Relaxed structures from a DFT study of the gas-phase protolysis B(CH3)3 + PH3 → CH3B(CH3)PH2 + CH4

They can include metastable forms and fragments. Learned potentials proposed many of the starting structures.

A free molecule (1 B, 2 C, 8 H and 1 P atoms, singlet), relaxed in ωB97X-D3(BJ):
12
pbc="F F F"
C 0.086 1.065 -1.075
H 0.574 0.699 -1.993
H 0.79 1.789 -0.62
H -0.816 1.634 -1.346
B -0.136 -0.063 -0.002
C 0.858 -1.278 0.094
H 0.761 -1.904 0.993
H 1.906 -0.945 0.001
H 0.677 -1.926 -0.784
P -1.7 -0.033 1.081
H -1.84 1.355 1.313
H -1.16 -0.393 2.338
